crystal, symmetry, method, energy of formation [eV per atom]
Ho₄Sc₂O₉, C2/m, r²SCAN, -3.88